Computed values

compound & system & theory & energy per atom referenced to form 1 in space group P4/mmm [meV/atom] \\
\hline
L12 PdCu3 & starting from the Pm-3m structure & PET-MAD-S 1.6 (machine-learned potential) & -2.08 \\